Simulation summary

C$_{10}$H$_{16}$Cl$_6$ (#15)
functional: r²SCAN+rVV10
stiffness matrix element C$_{44}$: 3.3 GPa
stiffness matrix element C$_{55}$: 4.2 GPa
stiffness matrix element C$_{66}$: 5.8 GPa
stiffness matrix element C$_{15}$: 2.1 GPa
stiffness matrix element C$_{25}$: 1.2 GPa
stiffness matrix element C$_{35}$: -4.6 GPa

Sr3B2S6 (C2/c)
functional: DFT-r2SCAN
stiffness matrix element C$_{46}$: -3.2 GPa

Sr3Pt4Al4 (I-43m)
functional: DFT-r2SCAN
stiffness matrix element C$_{11}$: 128 GPa
stiffness matrix element C$_{12}$: 59.8 GPa
stiffness matrix element C$_{44}$: 17.3 GPa

Ti3CoRh2 (P4/mmm)
functional: DFT-r2SCAN
stiffness matrix element C$_{11}$: 218 GPa
stiffness matrix element C$_{12}$: 177 GPa
stiffness matrix element C$_{13}$: 166 GPa
stiffness matrix element C$_{33}$: 266 GPa
stiffness matrix element C$_{44}$: 72.2 GPa
stiffness matrix element C$_{66}$: 75.1 GPa

TiAsS (#71)
functional: DFT-r2SCAN
stiffness matrix element C$_{44}$: 60.8 GPa
stiffness matrix element C$_{55}$: 97.5 GPa
stiffness matrix element C$_{66}$: 66.1 GPa

HfZr$_4$Zn (#123)
functional: DFT-r2SCAN
stiffness matrix element C$_{11}$: 135 GPa
stiffness matrix element C$_{12}$: 48.2 GPa
stiffness matrix element C$_{13}$: 93.7 GPa
stiffness matrix element C$_{33}$: 113 GPa
stiffness matrix element C$_{44}$: 60.5 GPa
stiffness matrix element C$_{66}$: 30.8 GPa

SrNi (Cmcm)
functional: DFT-r2SCAN
stiffness matrix element C$_{44}$: 20.1 GPa
stiffness matrix element C$_{55}$: 16.6 GPa
stiffness matrix element C$_{66}$: 26.3 GPa

Sr$_3$Pd$_2$Zn$_4$ (#12)
functional: DFT-r2SCAN
stiffness matrix element C$_{44}$: 18.5 GPa
stiffness matrix element C$_{55}$: 17.2 GPa
stiffness matrix element C$_{66}$: 20.1 GPa
stiffness matrix element C$_{15}$: -0.6 GPa
stiffness matrix element C$_{25}$: -8.9 GPa
stiffness matrix element C$_{35}$: -2.2 GPa

Y$_2$Pt$_{12}$Si$_7$ (#147)
functional: DFT-r2SCAN
stiffness matrix element C$_{11}$: 299 GPa
stiffness matrix element C$_{12}$: 171 GPa
stiffness matrix element C$_{13}$: 153 GPa
stiffness matrix element C$_{33}$: 245 GPa
stiffness matrix element C$_{44}$: 61.5 GPa
stiffness matrix element C$_{14}$: -11.2 GPa

YNi2Cu (R-3m)
functional: DFT-r2SCAN
stiffness matrix element C$_{11}$: 210 GPa
stiffness matrix element C$_{12}$: 104 GPa
stiffness matrix element C$_{13}$: 91.1 GPa
stiffness matrix element C$_{33}$: 219 GPa
stiffness matrix element C$_{44}$: 43.9 GPa
stiffness matrix element C$_{14}$: 7.2 GPa

La$_2$AlN$_3$ (#15)
functional: DFT-r2SCAN
stiffness matrix element C$_{44}$: 71.8 GPa
stiffness matrix element C$_{55}$: 87.2 GPa
stiffness matrix element C$_{66}$: 34.8 GPa
stiffness matrix element C$_{15}$: -23.4 GPa
stiffness matrix element C$_{25}$: -9.9 GPa
stiffness matrix element C$_{35}$: -3.4 GPa

Zr$_3$Mn$_4$Ge$_4$ (#71)
functional: DFT-r2SCAN
stiffness matrix element C$_{44}$: 73.7 GPa
stiffness matrix element C$_{55}$: 80.5 GPa
stiffness matrix element C$_{66}$: 99.0 GPa

Bi2Te3 (R3m)
functional: r²SCAN+rVV10
stiffness matrix element C$_{11}$: 58.4 GPa
stiffness matrix element C$_{12}$: 21.7 GPa
stiffness matrix element C$_{13}$: 17.3 GPa
stiffness matrix element C$_{33}$: 36.7 GPa
stiffness matrix element C$_{44}$: 14.9 GPa
stiffness matrix element C$_{14}$: 3.4 GPa

Y$_2$Ir$_3$CuSi$_4$ (#115)
functional: DFT-r2SCAN
stiffness matrix element C$_{11}$: 239 GPa
stiffness matrix element C$_{12}$: 117 GPa
stiffness matrix element C$_{13}$: 147 GPa
stiffness matrix element C$_{33}$: 256 GPa
stiffness matrix element C$_{44}$: 71.8 GPa
stiffness matrix element C$_{66}$: 26.5 GPa

Ca4RhAu3 (R-3m)
functional: DFT-r2SCAN
stiffness matrix element C$_{11}$: 94.5 GPa
stiffness matrix element C$_{12}$: 42.9 GPa
stiffness matrix element C$_{13}$: 40.5 GPa
stiffness matrix element C$_{33}$: 93.8 GPa
stiffness matrix element C$_{44}$: 23.3 GPa
stiffness matrix element C$_{14}$: -2.9 GPa

BaAg$_2$SiTe$_4$ (#23)
functional: r²SCAN+rVV10
stiffness matrix element C$_{11}$: 81.7 GPa
stiffness matrix element C$_{12}$: 36.0 GPa
stiffness matrix element C$_{13}$: 24.9 GPa
stiffness matrix element C$_{22}$: 36.4 GPa
stiffness matrix element C$_{23}$: 19.3 GPa
stiffness matrix element C$_{33}$: 38.2 GPa